Calculations on the bond-breaking step HCOOH* → HCOO* + hydrogen adatom on iridium (211) with a preadsorbed CO density of 9.1 nm⁻² (slab area 1.09 × 10⁻¹⁴ cm² per cell) with harmonic transition-state theory on r2SCAN+rVV10//rev-vdW-DF2 (remark: the same calculation in rev-vdW-DF2 missed its lab check on clean surfaces' barriers) yield a base-10 logarithm of the forward reaction rate constant in s⁻¹ at 200 °C of 10.1, a base-10 logarithm of the forward reaction rate constant in s⁻¹ at 300 °C of 10.6, a base-10 logarithm of the forward reaction rate constant in s⁻¹ at 400 °C of 11.0 and a base-10 logarithm of the per-site reverse rate constant in s⁻¹ at 300 °C and unit coverages of 3.8.

Calculations on the HCHO* → HCO* + H* step on the (0001) facet of Ru precovered with 1.3 DMBD per nm² (1.59 nm² cell, dmbd: 2,3-dimethylbutadiene) with harmonic transition-state theory on r2SCAN+rVV10//rev-vdW-DF2 (remark: the same calculation in rev-vdW-DF2 missed its lab check on clean surfaces' barriers) yield a base-10 logarithm of the forward reaction rate constant in s⁻¹ at 200 °C of 13.0, a base-10 logarithm of the forward reaction rate constant in s⁻¹ at 300 °C of 13.1 and a base-10 logarithm of the forward reaction rate constant in s⁻¹ at 400 °C of 13.1.

With harmonic transition-state theory on optB88-vdW//rev-vdW-DF2, we obtain for the reaction Rh(C2H4)2(Cp)* → Rh(C2H4)(Cp)* + C2H4* on Rh(211) precovered with 1.7 (Cp) per nm² (1.78 nm² cell) (remark: the same calculation in rev-vdW-DF2 missed its lab check on clean surfaces' barriers; the layer rearranges into a higher form than its reference, and a lower one may exist; an adsorbate's ring lies on the surface, and has nearly left its metal; an adsorbed state may be short-lived; the search may have missed a lower arrangement of the layer; may be too fast, as any rise to the separated fragments isn't counted) a base-10 logarithm of the forward reaction rate constant in s⁻¹ at 200 °C of 12.5, a base-10 logarithm of the forward reaction rate constant in s⁻¹ at 300 °C of 12.5 and a base-10 logarithm of the forward reaction rate constant in s⁻¹ at 400 °C of 12.5.

With harmonic transition-state theory on RPBE//rev-vdW-DF2, we obtain for bond cleavage in NH3* to yield NH2* and H* on Mo(110) with an acetylacetonate adlayer of 2.3 ligands nm⁻² (1.75 nm² cell, acac: acetylacetonate) (remark: the layer has a lower arrangement that the search missed) a base-10 logarithm of the forward reaction rate constant in s⁻¹ at 200 °C of 4.8, a base-10 logarithm of the forward reaction rate constant in s⁻¹ at 300 °C of 6.2 and a base-10 logarithm of the forward reaction rate constant in s⁻¹ at 400 °C of 7.2.